Simulation summary

TiV2 (I4/mmm), (001) surface by the study of adsorption in BEEF-vdW (on RPBE's structures) => Bayesian error estimate for the CO adsorption energy (BEEF-vdW) 0.25 eV
monoclinic Mo₂As₃ (molybdenum arsenide) (C2/m, monoclinic) by r2SCAN => elongation ratio of the Wulff shape 1.08, particle flatness (Wulff model) 1.476, area fraction of the dominant facet family in the Wulff shape 40 %, average surface energy of the equilibrium crystal shape 1.03 J m-2, E_form (5 nm NP) -0.142 eV atom⁻¹, Wadell sphericity of the Wulff polyhedron 0.85
Y8FeNi7Bi8 (F-43m), (100) surface by r2SCAN => surface formation energy 1.1 J m-2
triclinic Cu₃Nb₂O₈ (copper niobium oxide) (P1̄, triclinic), (001) surface plane by r²SCAN+rVV10 => ionisation energy 6.9 eV
HfNi4As2 (P42/mnm), (211) surface by r2SCAN => H adsorption energy (r2SCAN) -0.85 eV, S adsorption energy (r2SCAN) -2.39 eV, E_ads(H) − E_ads(S) (r2SCAN) 1.54 eV
monoclinic Mn-Ir compound MnIr₅ (C2/m, monoclinic) by r2SCAN => energy gain of noncollinear order over the lowest collinear state 18.1 meV per magnetic atom, noncollinear stabilization energy with the crystal structure held fixed 17.4 meV per magnetic atom, stabilisation energy of non-coplanar magnetic order with respect to the lowest-energy planar or collinear order 0.0 meV per magnetic atom, energy lowering from the trial's own spin structure to the most stable one found, whether collinear or non-collinear 42.9 meV per magnetic atom, angle between moments on the nearest non-collinearly aligned neighbours 120 deg, net magnetisation per magnetic atom with non-collinear spins allowed 0.00 μ_B
orthorhombic Cu₂MgSnSe₄ (copper magnesium tin selenide) (Pmn2₁, orthorhombic) by r2SCAN => mass density 5.06 g cm⁻³, decomposition energy ΔEd (compound minus competing phases) 25 meV per atom, cohesive energy 3.47 eV atom⁻¹; vs lab value: Cu2MgSnSe4 (tetragonal, I-42m): density 5.197 g/cm³ (polycrystal, calculated from X-ray cell)
Ti2Se (Pnnm), (120) surface by r²SCAN+rVV10 => surface formation energy 1.8 J m-2